DFT results

According to r²SCAN, intermetallic CaPdAu [Imma] has a room-temperature resistivity of 10.9 μΩ-cm.
According to PBEsol, lutetium oxide (LuO) [P6_3/mmc] (in the ScO lattice) has a room-temperature resistivity of 12.8 μΩ-cm.
At the r²SCAN level, intermetallic Ti6ZnSn [Pm-3] (in the Ti6ZnGa lattice) shows a room-temperature resistivity of 73.0 μΩ-cm.
At the r²SCAN level, Sc3PtGa2Al3 [P-62m] shows a room-temperature resistivity of 30.7 μΩ-cm.
At the r²SCAN level, intermetallic WRhCu2 [P4/mmm] shows a room-temperature resistivity of 40.2 μΩ-cm.
At the PBEsol level, intermetallic HfZr4Zn [P4/mmm] shows a room-temperature resistivity of 65.9 μΩ-cm.
According to PBEsol, hafnium tantalum nitride (HfTa2N) [P4/nmm] has a room-temperature resistivity of 29.3 μΩ-cm.
According to PBEsol, PtAu [P4/nmm] (2 + 2 superlattice) has a room-temperature resistivity of 10.3 μΩ-cm. When Au0.5Pt0.5 (alloy) is measured, the resistivity is 43.5 μΩ cm (quenched single-phase solid solution, approximate maximum near 50% Au).
According to r²SCAN, titanium molybdenum germanide (Ti3MoGe2) [P4/mmm] has a room-temperature resistivity of 61.5 μΩ-cm.
According to PBEsol, niobium tungsten titanium carbide (NbW3Ti2C3) [P3m1] has a room-temperature resistivity of 31.3 μΩ-cm.
According to r²SCAN, ordered LaTe0.5S0.5 [R-3m] (remark: doubtful) has a room-temperature resistivity of 52.8 μΩ-cm.
At the PBEsol level, intermetallic Hf2Sn [I4/mcm] shows a room-temperature resistivity of 40.4 μΩ-cm.
According to PBEsol, intermetallic Zr2In [I4/mmm] has a room-temperature resistivity of 32.2 μΩ-cm.
According to r²SCAN, intermetallic Ti4Mo3Pt [Pmmm] has a room-temperature resistivity of 25.4 μΩ-cm.
According to PBEsol, barium hafnium arsenide (BaHf2As2) [I4/mmm] has a room-temperature resistivity of 41.9 μΩ-cm.
According to PBEsol, MoW [Amm2] has a room-temperature resistivity of 5.5 μΩ-cm.
According to r²SCAN, intermetallic YPd6Zn [P4/mmm] has a room-temperature resistivity of 26.9 μΩ-cm.
According to r²SCAN, WRu3 [Pm-3m] has a room-temperature resistivity of 11.2 μΩ-cm.
According to r²SCAN, calcium rhodium silicide (CaRhSi3) [I4mm] (in the CaRhGe3 lattice) has a room-temperature resistivity of 51.7 μΩ-cm.
According to r²SCAN, intermetallic Mo2RhPt [Pmmm] has a room-temperature resistivity of 18.7 μΩ-cm.
According to PBEsol, intermetallic RhIr [P-3m1] has a room-temperature resistivity of 8.9 μΩ-cm.
At the PBEsol level, CaGe2Ir2 [I4/mmm] shows a room-temperature resistivity of 25.9 μΩ-cm.
According to r²SCAN, Ti6Si2As [P-62m] has a room-temperature resistivity of 30.9 μΩ-cm.
At the PBEsol level, Sc3In2Al [P4/mmm] shows a room-temperature resistivity of 29.7 μΩ-cm.